| Compound | Space group | Theory | Remark | Maximum zone-center phonon frequency (no LO-TO splitting) [cm-1] |
|---|---|---|---|---|
| WSnBaO6 | P312, No. 149 | hybrid DFT (HSE06) | without LO-TO splitting | 801 |
| TaRu<sub>3</sub> | P6<sub>3</sub>/mmc | SevenNet-l3i5 (machine-learned potential) | without LO-TO splitting | 205 |